Calculated properties

According to PBEsol, the W-terminated WC-type WC(0001) / bcc Mo(110) junction (listed bottom to top, 14:15 surface-cell match, strain ≤ 1.1%, close-packed rows parallel) (remark: the same calculation in r2SCAN missed its lab check; an idealized interface) has a work of adhesion between WC (bottom) and Mo (top) of 5.71 J m⁻². According to rev-vdW-DF2//r2SCAN+rVV10, the reaction MoO2Cl2 → MoO2Cl* + Cl* at a full inhibitor layer of (dimethylamino)trimethylsilane (bound by SiMe3(NMe2) → SiC5H14N* + ½ H2; 1.9 per nm²), less one molecule per cell, on Ru(0001) (clean surface) (1.57 nm² periodic slab model) (remark: not checked against measurements) has a reaction energy from the separated reactants to the adsorbed products of -3.16 eV. According to scalar-relativistic ωB97M-V, the Ne + Zr system (two neutral atoms in free space) (lowest-lying state found, measured from the free-atom dissociation limit) (remark: not checked against measurements) has an interaction potential at an internuclear distance of 0.5 Å of 830.3 eV, an interaction potential at an internuclear distance of 0.6 Å of 472.7 eV, an interaction potential at an internuclear distance of 0.7 Å of 271.2 eV, an interaction potential at an internuclear distance of 0.8 Å of 162.3 eV, an interaction potential at an internuclear distance of 0.9 Å of 101.9 eV and an interaction potential at an internuclear distance of 1 Å of 66.59 eV. According to HSE06 on r2SCAN geometries, an In atom (bonded to 6 O at 2.07 to 2.23 Å) in amorphous oxide of In and Ga in the atomic ratio 1:2 (quenched sample no. 2, free of defects) (remark: such values missed their lab check, which had only other elements; a learned potential made the glass) has a quadrupole coupling constant C_Q of ¹¹⁵In of 145 MHz. According to ωB97M-V//r2SCAN+rVV10, the reaction O-H* + HfCl4 → O-HfCl3* + HCl (first ligand exchange) on α-quartz SiO2(0001) with 9.7 geminal silanols per nm² (1.44 nm² simulation cell) (remark: not checked against measurements) has an E_ads before reaction (negative = bound) of -1.33 eV, an energy change on going from the separated reactants to the separated products of -0.43 eV, an energy of reaction from isolated reactants to isolated products, at the best site identified of -0.76 eV, a pre-desorption reaction energy, from separated reactants to adsorbed products of -0.87 eV and a desorption energy of the gaseous product of 0.45 eV. At the a collision-limit estimate on CCSD(T)//PBE0-D3(BJ) level, the gas-phase reaction [IrCl(PF3)2]2 → 2 IrCl(PF3)2 (remark: not checked against measurements) shows a log10 of an upper bound on the high-pressure rate constant in s⁻¹ at 200 °C of -3.6, a log10 of an upper bound on the high-pressure rate constant in s⁻¹ at 300 °C of 0.5 and a log10 of an upper bound on the high-pressure rate constant in s⁻¹ at 400 °C of 3.3. According to r2SCAN ΔSCF, the nearest metal to an H on metal at an O vacancy holding one H (charge -1; with two electrons trapped on metals) in amorphous InGaZnO_x (In/Ga/Zn molar ratio 1/4/1) (remark: not checked against measurements; a learned potential made the glass; some sites may ionize in a larger cell; some sites include a lasting rearrangement of the glass; most sites are probably less stable than at charge +1) has a site-to-site variation (1σ) in the Ga 2p core-level shift across the 6 sites where the atom in question is Ga of 0.31 eV. According to HSE06 on r2SCAN geometries, an O atom (bonded to 2 In and 2 Zn at 1.93 to 2.39 Å) in amorphous oxide of In and Zn in the atomic ratio 2:1 (quenched sample no. 1, free of defects) (remark: such values missed their lab check; a learned potential made the glass) has a nuclear quadrupole coupling constant C_Q of ¹⁷O of 1.27 MHz. According to B2GP-PLYP-D3(BJ)//ωB97X-D3(BJ), fragmentation of a free SnH molecule into the Sn⁻ anion and atomic hydrogen upon electron capture (remark: not checked against measurements) has a 0 K thermochemical threshold energy of 1.33 eV. At the scalar-relativistic LDA level, the Sr + Pt system (two neutral atoms in free space) (lowest electronic state found, head-on collision, vs. center-of-mass energy) (remark: not checked against measurements) shows a turning-point distance for a collision energy of 300 eV of 0.949 angstrom, a turning-point distance for a collision energy of 1000 eV of 0.711 angstrom and a turning-point distance for a collision energy of 3000 eV of 0.520 angstrom. At the DD-r2SCAN level, the S_Si–F_i complex in diamond cubic elemental silicon in Fd-3m, cubic (lowest-energy configuration for each charge state) shows a donor level (1+/0) above E_v of 1.00 eV, a pressure coefficient of the energy separation from the VBM up to the (+1/0) level of -12 meV/GPa and a pressure coefficient of the depth of the (+1/0) charge transition level below the conduction band edge of -5 meV/GPa. At the LDA level, the antipolar Pbca phase of ZrO2 with 6.25% of the cations replaced by La, another 3.12% by Ce and 1.56% of the O atoms removed for charge compensation (relaxed lattice parameters and positions (zero stress), one Zr29La2CeO63 SQS, no configurational averaging) (remark: not checked against measurements) shows a theoretical bandgap (counting any defect levels) of 2.2 eV.